DFT results

R-3m AgScO2(11-20)/Pmc21 AlInN2(010) [wurtzite (10-10)] interface, fit 3 by r2SCAN+rVV10 with HSE06 band edges → Ev(AgScO2) - Ev(AlInN2) -0.693 eV, Ec(AgScO2) - Ec(AlInN2) 0.315 eV
Pm-3n Nb3Ge(111) on Fm-3m Xe(111) by r2SCAN+rVV10 with HSE06 band edges (remark: this method failed a lab check: a barrier's change between two metals on one substrate) → electron barrier height 1.31 eV, hole barrier height 5.66 eV
Pm-3m CsPbBr3(100) on P63mc InN(11-20) by r2SCAN+rVV10 → interface separation energy 0.995 J/m2, shortest interfacial contact distance 2.33 angstrom, interfacial dipole energy -0.148 eV
Im-3m Ta(110) covered by P63/mmc AuSn(10-10), fit 2 by r2SCAN+rVV10 → interface separation energy 3.08 J/m2, shortest interfacial contact distance 2.71 angstrom, ΔΦ (AuSn relative to Ta) -0.619 eV
Fd-3m Si(100) covered by Pnma PbCl2(001), fit 2 by r2SCAN+rVV10 → interface separation energy 0.902 J/m2, shortest interfacial contact distance 2.12 angstrom, interfacial dipole energy -0.658 eV
P-6m2 TaN(10-10)/I41/a HfGeO4(112) stack by r2SCAN+rVV10 with HSE06 band edges (remark: this method failed a lab check: a barrier's change between two metals on one substrate) → electron barrier height 3.13 eV, hole barrier height 3.11 eV
P6/mmm YSi2(10-10) on Pmmn Cu3Sn(001) by r2SCAN+rVV10 → interface separation energy 1.87 J/m2, shortest interfacial contact distance 2.28 angstrom, ΔΦ (YSi2 relative to Cu3Sn) -0.111 eV
polar orthorhombic hafnia-structured ZrO2(100)/Mo(110) interface by r2SCAN+rVV10 → interlayer distance at the interface 1.48 angstrom
In0.875Al0.125As/In0.125Al0.875As heterojunction on a (110) InP substrate by HSE06 with spin–orbit coupling → Ec(In0.125Al0.875As) - Ec(In0.875Al0.125As) 0.756 eV, Ev(In0.875Al0.125As) - Ev(In0.125Al0.875As) 0.429 eV, theoretical bandgap of In0.875Al0.125As 0.625 eV, theoretical bandgap of In0.125Al0.875As 1.81 eV
I-42d CuAlSe2(110) covered by Fm-3m CeO2(110) by r2SCAN+rVV10 → interface separation energy 1.76 J/m2, shortest interfacial contact distance 1.75 angstrom, interfacial dipole energy -1.90 eV
P-3m1 Ta2C(0001)/C2/c GdNbO4(010) stack by r2SCAN+rVV10 with HSE06 band edges (remark: this method failed a lab check: a barrier's change between two metals on one substrate; 4f levels left out) → electron barrier height 0.956 eV, hole barrier height 4.23 eV
P42/nmc ZrO2(001) covered by I4mm BaSrTi2O6(110) [perovskite (100)] by r2SCAN+rVV10 → interface separation energy 1.59 J/m2, shortest interfacial contact distance 1.92 angstrom, interfacial dipole energy -0.693 eV
F-43m NdPdBi(110) on F-43m ZnSe(110) by r2SCAN+rVV10 with HSE06 band edges (remark: 4f levels left out) → Ev(NdPdBi) - Ev(ZnSe) 1.69 eV, Ec(NdPdBi) - Ec(ZnSe) -0.437 eV
LaGaO3/PbTiO3 heterojunction on a (001) K0.5Ag0.5NbO3 substrate by a dielectric-dependent hybrid with spin–orbit coupling → Ev(LaGaO3) - Ev(PbTiO3) -1.12 eV, theoretical bandgap of LaGaO3 5.56 eV, theoretical bandgap of PbTiO3 2.42 eV
antimonene/In2Se3-tet bilayer by r2SCAN+rVV10 with HSE06 band edges → Ec(antimonene) - Ec(In2Se3-tet) 0.514 eV
interface between AuSb and amorphous ZrO2 by r2SCAN with HSE06 band edges (remark: a learned potential made the glass; doubtful) → hole barrier height 3.23 eV